Computed values

When cubic gallium niobate (space group F-43m) (+1.5% uniaxial strain along [110]) is calculated with PBEsol, the computed band gap E<sub>g</sub> is 5.09 eV.

We ran TPSS on orthorhombic Pd<sub>5</sub>NiHf<sub>3</sub>Mg<sub>3</sub> (space group Cmm2) (at 16 GPa) and found that its density of states within about 0.4 eV of the Fermi energy is 0.651 states/eV per atom.